Simulation summary

Formula	Method	Remark	Result
the asymmetric 70.5° tilt grain boundary about [110], (0 0 1)/(-2 2 1) in fcc Cu	r²SCAN	not checked against measurements; a lower structure may exist; sensitive to the k-points	grain boundary energy 0.65 J/m²
the Σ33 (225)[1-10] symmetric tilt grain boundary in bcc Mo	r²SCAN	this method missed its lab check	grain boundary energy 1.783 J/m²; excess volume per area 0.23 Å
symmetric tilt grain boundary on the (105) plane about the [010] axis in WSi$_{2}$ (C11b structure)	PBEsol	not checked against measurements	grain boundary energy 1.774 J/m²
asymmetric 41.0° grain boundary (1 -11 7)/(3 -3 1) (Σ57) in CsCl-type NiAl	RPBE	not checked against measurements	grain boundary energy 1.16 J/m²
the (20-27)[1-210] symmetric tilt grain boundary in hcp Ru	r²SCAN	this method missed its lab check; a lower structure may exist	grain boundary energy 1.654 J/m²; excess volume per area 0.18 Å
Σ25(534)[11$\bar{2}$] symmetric tilt GB in bcc W	PBEsol	the same calculation in r2SCAN missed its lab check	grain boundary energy 2.437 J/m²
asymmetric 40.5° grain boundary (5 -14 3)/(-5 -13 6) (Σ23) in L12 Al3Sc	RPBE	not checked against measurements	grain boundary energy 0.98 J/m²
Σ7 (321)[-111] symmetric tilt grain boundary in rock-salt HfN	RPBE	not checked against measurements	grain boundary energy 1.767 J/m²